An O atom (in CH2O; bonded to C, and to 2 Hf of the surface) of reacted HCHO (turned into CH3O2 (with OH from the slab, on Hf)) on amorphous HfO2 surface at a coverage of 6.7 OH per nm² (surface concentration Γ = 0.84 nm⁻²) was studied in r2SCAN ΔSCF on r2SCAN+rVV10 geometries (remark: its lab check passed, but had no case like this; one small patch, and a learned potential made the glass; other products may be lower), where its O 1s binding energy (referenced to the vacuum level of the adsorbate-free surface, calibrated to one measured line) equals 535.73 eV, its O 1s binding energy shift relative to the substrate peak equals 1.38 eV, its initial-state term of ΔEB(O 1s) relative to the substrate line equals 0.73 eV and its O 1s XPS shift due to final-state effects, measured from the substrate's own peak equals 0.65 eV.